Calculated properties

According to r2SCAN, CuRu27Hf26 (#221) (spin-restricted) has a formation energy per atom of -0.82 eV/atom.
At the HSE06 level, zinc germanium nitride (#122) shows a formation energy per atom of -0.25 eV/atom.
At the r2SCAN level, RePdN2 (#187) shows a formation energy per atom of -0.16 eV/atom.
At the r²SCAN+rVV10 level, MgGe2Te3 (#164) shows a formation energy per atom of -0.32 eV/atom.
According to HSE06, Zn4Be6Ge3Si7N20 (Pc) has a formation energy per atom of -0.91 eV/atom.
At the r²SCAN+U level, InMnSm2O6 (#14) shows a formation energy per atom of -2.92 eV/atom.
At the r²SCAN+rVV10 level, Y3SiTe2 (I4/mmm) shows a formation energy per atom of -1.40 eV/atom.
According to HSE06, Ag5Au2In5(SO4)12 (P2/m) has a formation energy per atom of -1.25 eV/atom.
According to r2SCAN, Ir2SrO6 (#162) has a formation energy per atom of -1.40 eV/atom.
According to r2SCAN, Ti7In2B12 (R-3m) has a formation energy per atom of -0.97 eV/atom.
According to r2SCAN, Sn5Te6 (C2/m) has a formation energy per atom of -0.23 eV/atom.
At the r²SCAN+rVV10 level, AlBe6Zn8LiS16 (#1) shows a formation energy per atom of -1.10 eV/atom.
At the r2SCAN level, MnBa2O4 (#62) shows a formation energy per atom of -2.61 eV/atom.
According to r²SCAN+rVV10, W3SbSe5 (#8) has a formation energy per atom of -0.37 eV/atom.
At the r2SCAN level, ZnBi12O20 sillenite shows a formation energy per atom of -1.22 eV/atom.
According to r2SCAN, Nb3Sc2Si4 (#92) has a formation energy per atom of -0.87 eV/atom.
According to r²SCAN+U, AlNi7Zn7LiO16 (#160) has a formation energy per atom of -1.60 eV/atom.
At the r2SCAN level, Ga6Co4K (#123) (spin-restricted) shows a formation energy per atom of -0.05 eV/atom.
At the r2SCAN level, AlLi5HF7 (#198) shows a formation energy per atom of -2.99 eV/atom.
At the r2SCAN level, CaYSi2 (Amm2) shows a formation energy per atom of -0.71 eV/atom.
At the r2SCAN level, MoZr3N4 (#221) shows a formation energy per atom of -1.50 eV/atom.
According to B3LYP, BeZn11Cd11HgO24 (#1) has a formation energy per atom of -1.36 eV/atom.
According to r²SCAN+rVV10, YTiSb (P4/nmm) has a formation energy per atom of -0.90 eV/atom.
According to r2SCAN, TiZrSr2N4 (#129) has a formation energy per atom of -1.57 eV/atom.